| compound | symmetry | case | method | result |
|---|---|---|---|---|
| AuRh3 | P-6m2 | - | PBEsol | (ρλ)_avg over directions 5.290 10⁻¹⁶ Ω m²; ρλ figure of merit for basal-plane transport 5.002 10⁻¹⁶ Ω m²; ρ$_{0λ}$ along c 5.980 10⁻¹⁶ Ω m²; Poisson's ratio ν$_{H}$ in the Hill approximation 0.363; polycrystalline longitudinal elastic wave velocity v$_{l}$ 4.892 km s⁻¹; shear sound speed (polycrystalline) 2.266 km s⁻¹ |
| rhombohedral Cu$_{3}$La | R-3m | - | PBEsol | (ρλ)_avg over directions 11.91 10⁻¹⁶ Ω m²; ρλ figure of merit for basal-plane transport 9.793 10⁻¹⁶ Ω m²; ρ$_{0λ}$ along c 20.98 10⁻¹⁶ Ω m²; Poisson's ratio ν$_{H}$ in the Hill approximation 0.342; polycrystalline longitudinal elastic wave velocity v$_{l}$ 4.085 km s⁻¹; shear sound speed (polycrystalline) 2.000 km s⁻¹ |
| V2GaC | R3m | - | PBEsol | (ρλ)_avg over directions 12.72 10⁻¹⁶ Ω m²; ρλ figure of merit for basal-plane transport 9.501 10⁻¹⁶ Ω m²; ρ$_{0λ}$ along c 39.41 10⁻¹⁶ Ω m²; Poisson's ratio ν$_{H}$ in the Hill approximation 0.210; polycrystalline longitudinal elastic wave velocity v$_{l}$ 7.510 km s⁻¹; shear sound speed (polycrystalline) 4.551 km s⁻¹ |
| rhombohedral ZnNiAgSr | R3m | - | PBEsol | (ρλ)_avg over directions 14.57 10⁻¹⁶ Ω m²; ρλ figure of merit for basal-plane transport 11.60 10⁻¹⁶ Ω m²; ρ$_{0λ}$ along c 29.86 10⁻¹⁶ Ω m²; Poisson's ratio ν$_{H}$ in the Hill approximation 0.350; polycrystalline longitudinal elastic wave velocity v$_{l}$ 3.632 km s⁻¹; shear sound speed (polycrystalline) 1.744 km s⁻¹ |
| hexagonal NiYSi | P-6m2 | cell parameters taken from YAuSi | PBEsol | (ρλ)_avg over directions 12.10 10⁻¹⁶ Ω m²; ρλ figure of merit for basal-plane transport 16.03 10⁻¹⁶ Ω m²; ρ$_{0λ}$ along c 8.119 10⁻¹⁶ Ω m² |
| rhombohedral MgGaIrCa | R3m | - | PBEsol | (ρλ)_avg over directions 14.15 10⁻¹⁶ Ω m²; ρλ figure of merit for basal-plane transport 11.26 10⁻¹⁶ Ω m²; ρ$_{0λ}$ along c 29.06 10⁻¹⁶ Ω m²; Poisson's ratio ν$_{H}$ in the Hill approximation 0.338; polycrystalline longitudinal elastic wave velocity v$_{l}$ 3.638 km s⁻¹; shear sound speed (polycrystalline) 1.800 km s⁻¹ |
| BaAgIn2 | R3m | - | PBEsol | (ρλ)_avg over directions 19.31 10⁻¹⁶ Ω m²; ρλ figure of merit for basal-plane transport 17.18 10⁻¹⁶ Ω m²; ρ$_{0λ}$ along c 25.64 10⁻¹⁶ Ω m²; Poisson's ratio ν$_{H}$ in the Hill approximation 0.308; polycrystalline longitudinal elastic wave velocity v$_{l}$ 3.125 km s⁻¹; shear sound speed (polycrystalline) 1.647 km s⁻¹ |
| tetragonal CuIr$_{2}$Ag | P4/mmm | - | PBEsol | (ρλ)_avg over directions 5.177 10⁻¹⁶ Ω m²; ρλ figure of merit for basal-plane transport 4.373 10⁻¹⁶ Ω m²; ρ$_{0λ}$ along c 8.182 10⁻¹⁶ Ω m²; Poisson's ratio ν$_{H}$ in the Hill approximation 0.377; polycrystalline longitudinal elastic wave velocity v$_{l}$ 4.410 km s⁻¹; shear sound speed (polycrystalline) 1.961 km s⁻¹ |
| tetragonal YCa$_{2}$Ba | P4/mmm | - | PBEsol | (ρλ)_avg over directions 28.12 10⁻¹⁶ Ω m²; ρλ figure of merit for basal-plane transport 22.97 10⁻¹⁶ Ω m²; ρ$_{0λ}$ along c 50.94 10⁻¹⁶ Ω m²; Poisson's ratio ν$_{H}$ in the Hill approximation 0.266; polycrystalline longitudinal elastic wave velocity v$_{l}$ 3.237 km s⁻¹; shear sound speed (polycrystalline) 1.829 km s⁻¹ |
| tetragonal Al$_{2}$NiTa | P4/mmm | - | PBEsol | (ρλ)_avg over directions 11.95 10⁻¹⁶ Ω m²; ρλ figure of merit for basal-plane transport 11.14 10⁻¹⁶ Ω m²; ρ$_{0λ}$ along c 13.99 10⁻¹⁶ Ω m²; Poisson's ratio ν$_{H}$ in the Hill approximation 0.282; polycrystalline longitudinal elastic wave velocity v$_{l}$ 5.731 km s⁻¹; shear sound speed (polycrystalline) 3.159 km s⁻¹ |
| trigonal AuRu | P-3m1 | - | PBEsol | (ρλ)_avg over directions 7.590 10⁻¹⁶ Ω m²; ρλ figure of merit for basal-plane transport 5.875 10⁻¹⁶ Ω m²; ρ$_{0λ}$ along c 18.23 10⁻¹⁶ Ω m²; Poisson's ratio ν$_{H}$ in the Hill approximation 0.363; polycrystalline longitudinal elastic wave velocity v$_{l}$ 4.385 km s⁻¹; shear sound speed (polycrystalline) 2.031 km s⁻¹ |
| TaRhNi2 | P4/mmm | - | PBEsol | (ρλ)_avg over directions 36.11 10⁻¹⁶ Ω m²; ρλ figure of merit for basal-plane transport 35.66 10⁻¹⁶ Ω m²; ρ$_{0λ}$ along c 37.05 10⁻¹⁶ Ω m²; Poisson's ratio ν$_{H}$ in the Hill approximation 0.289; polycrystalline longitudinal elastic wave velocity v$_{l}$ 5.732 km s⁻¹; shear sound speed (polycrystalline) 3.125 km s⁻¹ |
| tetragonal SnIrRuTi | I-4m2 | - | PBEsol | (ρλ)_avg over directions 15.47 10⁻¹⁶ Ω m²; ρλ figure of merit for basal-plane transport 79.52 10⁻¹⁶ Ω m²; ρ$_{0λ}$ along c 5.926 10⁻¹⁶ Ω m²; Poisson's ratio ν$_{H}$ in the Hill approximation 0.314; polycrystalline longitudinal elastic wave velocity v$_{l}$ 5.397 km s⁻¹; shear sound speed (polycrystalline) 2.811 km s⁻¹ |
| tetragonal PdTiZr | I4mm | - | PBEsol | (ρλ)_avg over directions 12.61 10⁻¹⁶ Ω m²; ρλ figure of merit for basal-plane transport 11.74 10⁻¹⁶ Ω m²; ρ$_{0λ}$ along c 14.81 10⁻¹⁶ Ω m²; Poisson's ratio ν$_{H}$ in the Hill approximation 0.358; polycrystalline longitudinal elastic wave velocity v$_{l}$ 5.107 km s⁻¹; shear sound speed (polycrystalline) 2.403 km s⁻¹ |
| tetragonal Zn$_{2}$ScY | P4/mmm | - | PBEsol | (ρλ)_avg over directions 13.88 10⁻¹⁶ Ω m²; ρλ figure of merit for basal-plane transport 11.50 10⁻¹⁶ Ω m²; Poisson's ratio ν$_{H}$ in the Hill approximation 0.272; polycrystalline longitudinal elastic wave velocity v$_{l}$ 4.800 km s⁻¹; shear sound speed (polycrystalline) 2.684 km s⁻¹; Θ$_{D}$ (elastic) 328.5 K |
| ScHfN2 | R-3m | - | PBEsol | (ρλ)_avg over directions 10.27 10⁻¹⁶ Ω m²; ρλ figure of merit for basal-plane transport 10.35 10⁻¹⁶ Ω m²; ρ$_{0λ}$ along c 10.11 10⁻¹⁶ Ω m²; Poisson's ratio ν$_{H}$ in the Hill approximation 0.199; polycrystalline longitudinal elastic wave velocity v$_{l}$ 7.277 km s⁻¹; shear sound speed (polycrystalline) 4.463 km s⁻¹ |